Simulation summary

[r2SCAN0] tristrontium dibismuthide (#164), Sn_{Bi} defect, 1 out of 12: cell spin magnetic moment = 1 μB, maximum atom-resolved spin moment = 0.378 μB
[LDA] CuMn₂Ge₂ (#13), As_{Ge} defect (6-fold site), 1 out of 12: density of states within about 0.4 eV of the Fermi energy = 0.573 states/eV per atom, spin polarization near the Fermi level = -4.28 %, cell spin magnetic moment = 22.23 μB, maximum atom-resolved spin moment = 2.238 μB